Calculated properties

Crystal; Symmetry; Theory; Formation energy per atom [eV per atom]
monoclinic ordered BiSeI0.5Cl0.5; Cm, no. 8; r²SCAN+D3(BJ)-ATM; -0.69
tetragonal Nb1 O4 Rh1; I41md, no. 109; DFT-LDA; -2.15
tetragonal ordered AgIn0.5Ga0.5Se2; I-42m, no. 121; r2SCAN meta-GGA; -0.52
monoclinic Ag1 Au1 Ba1 Ge1 Sn1; C2, no. 5; optB86b-vdW; -0.50